Computed values

[r2SCAN+rVV10] Ru(0001), with a quarter layer of O in hcp hollows (2×2), W atom (bonded to O and 4 Cl, and to O of the surface) of intact adsorbed WOCl4, coverage 0.99 per nm² (remark: at best metastable, as a reacted form is lower): bond length d(W-O) = 1.75 angstrom, minimum bond distance r_min(W–Cl) = 2.30 angstrom, longest W–Cl bond length = 2.62 angstrom, W–O bond length to the surface = 2.02 angstrom, height above the topmost non-hydrogen atom of the adsorbate-free surface = 1.5 angstrom